Relaxed structures from a DFT study of these cases:
- a C vacancy with added H near the interface of nitrided SiO2 on the polar faces of 4H-SiC
- a C vacancy near the interface of nitrided SiO2 on the polar faces of 4H-SiC

They can include metastable forms and reference structures, such as a clean host or a free molecule. Learned potentials proposed many of the starting structures, and made any amorphous part.

A periodic cell (C82H4N13O62Si122, charge -3), relaxed in HSE06:
283
Lattice="11.0972 0 0 -0.4268 11.089 0 -0.4669 -0.38 26.8402" pbc="T T T"
C 7.978 0.714 0.552
C 2.021 2.077 0.725
C 3.279 7.307 0.71
C 0.195 7.961 0.695
C 10.119 2.954 0.814
C 6.323 6.536 0.772
N 4.996 1.392 0.937
C 1.204 5.079 0.875
N 8.362 8.8 0.903
N 5.394 9.578 0.885
N 10.533 10.984 0.906
N 7.083 3.626 0.983
N 4.184 4.302 0.986
N 9.237 5.841 1.019
N 2.44 10.263 0.951
Si 9.719 1.145 1.332
Si 5.014 7.871 1.326
Si 10.034 9.302 1.324
Si 7.091 10.018 1.288
Si 1.567 0.337 1.385
Si 6.669 1.919 1.375
Si 3.753 2.606 1.392
Si 0.756 3.353 1.445
Si 8.034 7.093 1.434
Si 1.983 8.566 1.358
Si 4.129 10.772 1.394
Si 8.763 4.154 1.459
Si 5.831 4.794 1.465
Si 2.935 5.533 1.453
Si -0.172 6.267 1.493
C 9.667 1.148 3.214
C 6.699 1.871 3.25
C 4.98 7.791 3.222
C 1.981 8.512 3.238
C 10.113 9.253 3.217
C 7.116 10.044 3.197
C 1.566 0.396 3.253
C 3.703 2.609 3.267
C 0.737 3.355 3.293
C 8.819 4.105 3.31
C 5.844 4.847 3.316
C 2.872 5.583 3.306
C -0.131 6.306 3.328
C 7.965 7.073 3.294
C 4.131 10.748 3.262
Si 6.264 0.156 3.906
Si 3.277 0.886 3.911
Si 0.283 1.626 3.891
Si 8.395 2.368 3.909
Si 5.417 3.106 3.921
Si 2.443 3.847 3.934
Si 10.536 4.579 3.942
Si 7.545 5.345 3.949
Si 4.571 6.081 3.937
Si 1.579 6.804 3.935
Si 9.677 7.554 3.93
Si 6.686 8.314 3.893
Si 3.695 9.025 3.899
Si 0.709 9.753 3.893
Si 8.825 10.502 3.869
C 0.276 1.633 5.749
C 6.263 0.153 5.786
C 3.279 0.893 5.778
C 8.398 2.367 5.783
C 5.425 3.11 5.791
C 2.438 3.853 5.799
C 10.536 4.588 5.802
C 7.545 5.34 5.814
C 4.569 6.081 5.809
C 1.576 6.808 5.804
C 9.675 7.551 5.798
C 6.68 8.298 5.785
C 3.695 9.023 5.787
C 0.712 9.752 5.764
C 8.822 10.493 5.757
Si 1.561 0.396 6.391
Si 9.681 1.126 6.404
Si 6.696 1.872 6.437
Si 3.718 2.613 6.425
Si 0.723 3.348 6.417
Si 8.824 4.097 6.424
Si 5.839 4.838 6.447
Si 2.861 5.582 6.444
Si -0.137 6.32 6.433
Si 7.967 7.067 6.444
Si 10.11 9.274 6.43
Si 7.113 10.017 6.435
Si 4.975 7.807 6.454
Si 1.99 8.539 6.462
Si 4.119 10.75 6.453
C 1.546 0.409 8.2
C 9.676 1.117 8.262
C 6.701 1.877 8.309
C 3.732 2.62 8.277
C 0.725 3.357 8.274
C 8.82 4.099 8.281
C 5.838 4.836 8.32
C 2.868 5.582 8.307
C -0.144 6.32 8.292
C 7.97 7.059 8.32
C 4.973 7.801 8.329
C 1.98 8.533 8.322
C 10.11 9.27 8.298
C 7.112 10.007 8.312
C 4.12 10.756 8.312
Si -0.106 -0.09 8.935
Si 7.984 0.641 8.948
Si 2.026 2.081 8.875
Si 10.094 2.842 8.869
Si 7.125 3.601 8.949
Si 1.154 5.103 8.905
Si 9.262 5.814 8.945
Si 4.986 1.373 8.961
Si 4.128 4.333 8.967
Si 6.255 6.568 8.963
Si 3.255 7.318 9.001
Si 0.29 8.039 8.976
Si 8.409 8.792 8.958
Si 5.385 9.53 8.992
Si 2.374 10.289 9.083
H 3.148 9.556 10.474
C 2.061 2.04 10.706
C 10.098 2.829 10.708
C -0.072 -0.11 10.81
C 8.013 0.639 10.834
C 5.033 1.397 10.836
C 7.151 3.605 10.832
C 1.161 5.086 10.756
C 9.265 5.791 10.834
C 6.268 6.554 10.848
C 8.424 8.781 10.842
C 4.145 4.319 10.865
C 3.255 7.261 10.896
C 0.252 7.979 10.865
C 5.426 9.513 10.881
Si 0.768 3.279 11.135
Si 1.943 0.043 11.213
Si 9.773 1.116 11.422
Si 6.714 1.869 11.438
Si 3.69 2.564 11.449
Si 8.879 4.055 11.427
Si 7.992 7.052 11.432
Si 5.86 4.821 11.47
Si 2.841 5.542 11.491
Si -0.116 6.267 11.482
Si 4.962 7.779 11.493
Si 1.946 8.626 11.501
Si 10.151 9.293 11.462
Si 7.122 10.006 11.458
Si 3.998 10.76 11.467
C 0.754 3.296 12.861
C 9.752 1.16 13.323
C 6.702 1.877 13.315
C 8.916 4.041 13.345
C 8.008 7.05 13.302
C 3.694 2.587 13.38
C 5.91 4.823 13.387
C 2.831 5.483 13.432
C -0.125 6.231 13.439
C 4.974 7.718 13.422
C 1.964 8.453 13.439
C 10.133 9.301 13.394
C 7.134 10.007 13.351
C 4.154 10.701 13.415
C 1.599 0.398 13.697
Si 6.264 0.146 13.941
Si 0.407 1.792 13.887
Si 8.435 2.343 13.9
Si 2.221 3.714 13.877
Si -0.352 4.357 13.875
Si 7.672 5.317 13.902
Si 9.696 7.572 13.941
Si 3.681 8.977 13.946
Si 8.836 10.547 13.931
Si 3.323 0.858 14.05
Si 5.425 3.112 13.966
Si 4.556 5.96 14.034
Si 6.706 8.262 13.957
Si 1.571 6.712 14.074
Si 0.741 9.755 14.098
C 0.735 3.316 15.171
H 6.733 8.249 15.441
O 7.947 5.43 15.532
O 8.435 2.196 15.553
O 3.509 8.881 15.588
O 8.598 10.735 15.583
N 6.356 0.418 15.704
O 3.698 0.99 15.684
N 5.417 3.111 15.748
O 4.568 5.679 15.692
N 9.524 7.734 15.675
N 1.62 6.725 15.886
N 0.742 9.364 15.87
Si 7.975 0.761 16.163
Si 5.12 1.474 16.286
H 0.717 3.31 16.26
Si 2.133 8.372 16.269
Si 8.99 6.285 16.412
Si 5.019 4.489 16.702
O 10.334 5.394 16.745
Si -0.603 8.715 16.712
Si 0.598 6.206 17.179
O 6.104 5.161 17.734
O 8.224 6.739 17.744
O 7.985 0.879 17.758
O 3.923 3.924 17.82
O 0.006 7.616 17.769
O 2.582 8.35 17.82
O 4.985 1.541 17.924
O 9.772 9.631 17.858
Si 6.875 6.337 18.502
O 1.142 5.611 18.632
Si 4.016 2.579 18.717
O 5.971 7.673 18.687
O 0.28 0.632 18.819
O 2.544 1.944 18.924
Si 7.643 0.383 19.232
Si 10.011 10.45 19.207
Si 2.469 8.82 19.327
O 6.047 10.339 19.291
O 2.061 10.384 19.362
Si 1.733 0.713 19.528
Si 5.539 8.845 19.708
O 9.008 -0.247 19.79
O 7.425 5.821 19.935
Si 0.67 6.372 20.01
O 3.953 8.782 19.969
O 7.406 1.714 20.125
O 10.128 6.217 20.142
O 1.442 7.819 20.106
O 4.584 2.801 20.219
O -0.384 9.818 20.574
Si 8.789 5.514 20.74
O 8.907 3.883 20.842
O 1.435 0.867 21.134
O 6.215 8.479 21.126
Si 7.9 2.699 21.313
O 1.162 5.663 21.399
Si 5.106 2.617 21.723
Si 0.21 10.703 21.811
O 6.53 3.379 21.872
O 5.423 1.082 22.16
O 8.552 6.093 22.225
O 7.628 10.411 22.17
O 8.621 1.84 22.487
Si 6.612 9.21 22.487
O 10.533 0.101 22.757
O 3.986 3.129 22.755
O 1.252 9.948 22.8
Si 8.973 0.345 23
Si 1.27 5.788 22.996
O 5.332 9.827 23.248
O 7.324 8.143 23.42
Si 5.289 0.248 23.537
O 1.832 4.382 23.529
Si 7.721 6.594 23.49
O 2.307 6.933 23.458
O 6.391 5.697 23.692
O -0.111 6.115 23.756
O 3.732 0.223 23.881
Si 3.178 3.673 24.032
Si 2.029 10.382 24.159
O 8.626 0.03 24.566
O 4.565 7.325 24.637
O 6.152 0.875 24.772
O 4.185 4.694 24.773
Si 5.275 5.88 24.837
O 8.631 6.55 24.803
Si 2.974 7.537 24.791
O 2.55 9.07 24.916
O 1.506 0.162 25.121
O 2.635 2.55 25.058
Si 10.113 6.059 25.119
O -0.055 2.187 25.225
O 8.275 2.37 25.354
Si 7.606 0.871 25.529
O 9.958 4.479 25.475
Si 1.419 1.675 25.701
Si 9.728 2.922 25.849
O 2.553 6.735 26.136
O -0.308 7.156 26.135
O 6.077 5.916 26.223
H 0.783 4.71 26.627

A periodic cell (C82H4N13O62Si122, charge -3), relaxed in HSE06:
283
Lattice="11.0972 0 0 -0.4268 11.089 0 -0.4669 -0.38 26.8402" pbc="T T T"
C 7.977 0.713 0.543
C 2.018 2.075 0.718
C 3.277 7.305 0.699
C 0.193 7.96 0.685
C 10.117 2.953 0.804
C 6.321 6.535 0.762
N 4.993 1.391 0.925
C 1.202 5.076 0.863
N 8.361 8.799 0.892
N 5.393 9.577 0.874
N 2.438 10.262 0.943
N 10.532 10.983 0.898
N 7.08 3.625 0.97
N 4.181 4.3 0.976
N 9.234 5.841 1.006
Si 9.717 1.145 1.322
Si 5.013 7.87 1.313
Si 1.981 8.564 1.346
Si 10.032 9.302 1.312
Si 7.09 10.017 1.275
Si 1.565 0.335 1.375
Si 6.667 1.918 1.361
Si 3.75 2.604 1.38
Si 0.753 3.351 1.435
Si 8.759 4.153 1.445
Si 2.933 5.531 1.441
Si 8.033 7.092 1.421
Si 4.127 10.771 1.381
Si 5.828 4.793 1.452
Si -0.174 6.266 1.478
C 1.565 0.394 3.244
C 9.665 1.147 3.205
C 6.697 1.87 3.235
C 4.98 7.789 3.209
C 1.98 8.51 3.227
C 10.112 9.252 3.206
C 7.116 10.043 3.185
C 3.701 2.607 3.256
C 0.733 3.354 3.284
C 8.814 4.105 3.295
C 5.842 4.845 3.304
C 2.871 5.58 3.293
C -0.134 6.304 3.312
C 7.963 7.072 3.28
C 4.13 10.747 3.251
Si 6.266 0.155 3.89
Si 3.276 0.884 3.899
Si 0.282 1.623 3.88
Si 8.391 2.369 3.895
Si 5.416 3.104 3.907
Si 2.442 3.845 3.921
Si 10.53 4.58 3.925
Si 7.542 5.345 3.936
Si 4.569 6.078 3.925
Si 1.576 6.799 3.918
Si 9.674 7.553 3.915
Si 6.685 8.314 3.881
Si 3.695 9.021 3.883
Si 0.708 9.752 3.881
Si 8.824 10.501 3.858
C 0.275 1.632 5.74
C 8.823 10.493 5.745
C 6.268 0.152 5.771
C 3.279 0.888 5.769
C 8.392 2.369 5.767
C 5.423 3.109 5.778
C 2.435 3.849 5.786
C 10.526 4.59 5.782
C 7.54 5.342 5.801
C 4.566 6.079 5.798
C 1.572 6.799 5.787
C 9.671 7.549 5.781
C 6.68 8.299 5.774
C 3.697 9.018 5.771
C 0.713 9.749 5.754
Si 1.556 0.396 6.382
Si 9.674 1.131 6.391
Si 6.694 1.872 6.428
Si 3.72 2.612 6.41
Si 0.711 3.356 6.393
Si 8.816 4.098 6.411
Si 5.837 4.837 6.436
Si 2.859 5.576 6.43
Si -0.145 6.319 6.417
Si 7.966 7.067 6.435
Si 4.978 7.803 6.441
Si 1.99 8.524 6.431
Si 10.108 9.268 6.418
Si 7.119 10.016 6.427
Si 4.131 10.746 6.425
C 1.542 0.406 8.206
C 9.668 1.13 8.239
C 0.709 3.37 8.242
C 6.692 1.873 8.3
C 3.731 2.617 8.262
C 8.809 4.104 8.267
C 5.833 4.834 8.31
C 2.865 5.575 8.296
C -0.151 6.323 8.277
C 7.967 7.061 8.311
C 4.977 7.796 8.32
C 1.987 8.514 8.293
C 10.113 9.261 8.278
C 7.12 10.008 8.306
C 4.136 10.744 8.289
Si 2.008 2.111 8.828
Si -0.148 -0.093 8.947
Si 10.083 2.846 8.854
Si 7.118 3.598 8.942
Si 1.143 5.112 8.891
Si 9.253 5.816 8.937
Si 2.389 10.273 8.93
Si 7.986 0.645 8.953
Si 4.982 1.369 8.958
Si 4.128 4.327 8.961
Si 6.258 6.561 8.958
Si 3.263 7.302 8.98
Si 0.285 8.038 8.967
Si 8.419 8.792 8.964
Si 5.405 9.521 8.978
C 2.046 2.26 10.639
C 10.834 -0.137 10.733
C 10.078 2.846 10.693
C 1.141 5.146 10.747
C 7.967 0.66 10.836
C 5.01 1.384 10.844
C 7.132 3.604 10.825
C 9.248 5.789 10.826
C 6.262 6.543 10.842
C 8.423 8.756 10.847
C 4.144 4.308 10.862
C 3.278 7.236 10.873
C 0.245 7.979 10.861
C 5.457 9.487 10.867
H 1.593 1.355 11.073
Si 0.709 3.388 11.138
Si 2.008 10.567 11.145
Si 9.748 1.115 11.407
Si 6.693 1.877 11.446
Si 8.858 4.056 11.423
Si 7.982 7.047 11.435
Si 3.684 2.566 11.476
Si 5.852 4.819 11.469
Si 2.84 5.523 11.488
Si -0.15 6.283 11.484
Si 4.974 7.765 11.493
Si 10.152 9.323 11.461
Si 7.15 10.007 11.457
Si 4.174 10.734 11.544
Si 1.949 8.415 11.576
C 0.738 3.288 12.86
C 9.743 1.163 13.313
C 6.691 1.877 13.325
C 8.902 4.041 13.337
C 8.002 7.044 13.305
C 3.675 2.576 13.402
C 5.899 4.817 13.382
C 2.824 5.478 13.423
C -0.138 6.231 13.434
C 4.973 7.712 13.415
C 10.139 9.301 13.402
C 7.139 10.007 13.354
C 1.958 8.419 13.482
C 4.169 10.699 13.473
Si 0.399 1.784 13.927
Si 8.435 2.341 13.899
Si 2.201 3.712 13.881
Si -0.366 4.358 13.874
Si 7.66 5.312 13.903
Si 9.691 7.575 13.947
Si 8.85 10.552 13.931
Si 6.281 0.148 13.98
C 1.565 0.417 14
Si 5.416 3.108 13.976
Si 4.549 5.952 14.03
Si 6.707 8.261 13.957
Si 3.681 8.96 13.965
Si 3.296 0.852 14.126
Si 1.554 6.68 14.102
Si 0.732 9.766 14.152
C 0.718 3.36 15.172
H 6.719 8.247 15.441
O 7.925 5.417 15.534
O 8.457 2.205 15.554
O 3.509 8.83 15.605
O 8.628 10.736 15.587
N 6.403 0.424 15.733
O 3.762 0.998 15.737
O 4.56 5.676 15.687
N 9.518 7.71 15.685
N 5.444 3.124 15.755
N 1.614 6.664 15.903
N 0.747 9.288 15.908
Si 8.022 0.768 16.175
Si 5.177 1.49 16.316
H 0.71 3.364 16.262
Si 2.136 8.311 16.291
Si 8.975 6.263 16.416
Si 5.015 4.491 16.704
Si -0.602 8.669 16.738
O 10.307 5.36 16.76
Si 0.582 6.153 17.191
O 6.085 5.166 17.746
O 8.213 6.727 17.747
O 8.036 0.887 17.772
O 3.913 3.916 17.812
O -0.005 7.562 17.793
O 2.603 8.265 17.837
O 9.77 9.592 17.877
O 5.054 1.572 17.954
Si 6.866 6.338 18.51
O 1.132 5.563 18.644
Si 4.029 2.577 18.718
O 5.968 7.677 18.687
O 0.28 0.612 18.819
O 2.571 1.901 18.902
Si 7.658 0.38 19.234
Si 10.013 10.43 19.214
Si 2.475 8.784 19.327
O 2.048 10.342 19.321
O 6.055 10.342 19.279
Si 1.745 0.681 19.504
Si 5.543 8.852 19.706
O 9.013 -0.262 19.803
O 7.416 5.822 19.944
Si 0.665 6.348 20.011
O 3.957 8.788 19.979
O 7.41 1.705 20.133
O 10.123 6.209 20.148
O 1.45 7.789 20.116
O 4.566 2.821 20.228
O -0.378 9.799 20.58
Si 8.782 5.511 20.742
O 8.902 3.88 20.843
O 1.466 0.838 21.116
O 6.228 8.486 21.12
Si 7.898 2.696 21.317
O 1.155 5.637 21.402
Si 5.1 2.619 21.724
Si 0.222 10.694 21.805
O 6.527 3.373 21.876
O 5.41 1.081 22.154
O 8.55 6.09 22.228
O 7.635 10.412 22.179
O 8.623 1.843 22.494
Si 6.616 9.212 22.485
O 10.546 0.113 22.744
O 3.984 3.13 22.763
O 1.255 9.939 22.804
Si 8.986 0.348 22.999
Si 1.265 5.781 22.994
O 5.331 9.825 23.239
O 7.32 8.142 23.422
Si 5.288 0.245 23.531
O 1.825 4.38 23.545
Si 7.716 6.593 23.489
O 2.303 6.928 23.451
O 6.385 5.695 23.686
O -0.116 6.117 23.75
O 3.733 0.217 23.89
Si 3.175 3.672 24.038
Si 2.029 10.376 24.161
O 8.644 0.034 24.567
O 4.561 7.324 24.632
O 6.159 0.87 24.761
O 4.182 4.694 24.779
Si 5.272 5.88 24.831
O 8.624 6.547 24.803
Si 2.969 7.532 24.784
O 2.546 9.064 24.919
O 1.504 0.158 25.12
O 2.637 2.545 25.062
Si 10.108 6.059 25.111
O -0.056 2.185 25.217
O 8.272 2.373 25.348
Si 7.611 0.87 25.519
O 9.958 4.479 25.468
Si 1.417 1.672 25.695
Si 9.727 2.922 25.839
O 2.548 6.728 26.128
O -0.31 7.157 26.126
O 6.079 5.918 26.214
H 0.782 4.706 26.616
